Calculated properties

Within LDA, the Sn_Pt defect in pyrite platinum pernitride (site fraction 1/8) is found to have a calculated largest Eg near the Fermi energy of 1.254 eV and a calculated gap between the highest occupied and lowest unoccupied levels of 1.254 eV.
Within LDA, the Sc_Ca defect in PtCaSiGe2 (I4mm, tetragonal) (site fraction 1/5) (remark: doubtful: it includes the strain energy of another functional's geometry) is found to have a substitution energy of 0.8 eV.
The O_F defect in HgScRbF6 (P312, trigonal) (with 2.78% oxygen) was studied in r²SCAN, where its net μ_spin per cell equals 1 Bohr magnetons and its largest local spin magnetic moment μ_spin equals 0.883 Bohr magnetons.
Within PBEsol, the Zn_i^{×} defect in Zn3Hg3S4Se2 (Cm, monoclinic) (calculated in a cell of 36 atoms) (remark: doubtful: a label or description may not fit the structure that was computed) is found to have a largest host-atom relaxation distance of 2.705 angstrom.